Simulation summary

Q: What does ωB97X-D3(BJ) give for the bimolecular gas-phase abstraction step Br + In(CH3)3 → In(CH2)(CH3)2 + HBr?
A: The internuclear separation of the reacting C–H bond in the first reactant is 1.10 Å, the MBO of the reacting C–H bond in reactant 1 is 0.95, the net charge on the In atom in reactant 1 by Hirshfeld partitioning is 0.60 e and the Hirshfeld partial charge on C at the reaction center of the first reactant is -0.31 e.

Q: What does ωB97X-D3(BJ) give for the gas-phase oxidative addition Rh(acac)(cod) + CH4 → RhH(acac)(CH3)(cod) (acac: acetylacetonate, cod: 1,5-cyclooctadiene) (remark: a species has a lower, rearranged form)?
A: The C–H distance in the product (broken bond) is 2.38 Å, the C-H Mayer BO (cleaved bond, product) is 0.04, the length of the newly formed Rh–C bond in the product is 2.03 Å, the BO_Mayer(Rh–C) of the new bond in the product is 1.02, the length of the newly formed Rh–H bond in the product is 1.52 Å and the BO_Mayer(Rh–H) of the new bond in the product is 0.85.

Task: estimate the ωB97X-D3(BJ) result for the gas-phase abstraction Cu(Me-amd) + Cl → Cu(CH3NC(CH3)NCH2) + HCl (Me-amd: N,N'-dimethylacetamidinate).
Answer: internuclear separation of the reacting C–H bond in the first reactant 1.10 Å, MBO of the reacting C–H bond in reactant 1 0.97, net charge on the Cu atom in reactant 1 by Hirshfeld partitioning 0.38 e and Hirshfeld partial charge on C at the reaction center of the first reactant -0.08 e

Task: estimate the ωB97X-D3(BJ) result for the bimolecular gas-phase abstraction step O + SiCl(CH3)3 → SiCl(CH2)(CH3)2 + OH.
Answer: internuclear separation of the reacting C–H bond in the first reactant 1.10 Å, MBO of the reacting C–H bond in reactant 1 0.93 and Hirshfeld partial charge on C at the reaction center of the first reactant -0.24 e